Crystal  Symmetry  Method  EFG Vzz (Rh) [×10²¹ V/m²]  Asymmetry parameter of the electric field gradient at Rh
orthorhombic Mn6Co5Rh  Immm, orthorhombic  DFT-r2SCAN  1.13  0.53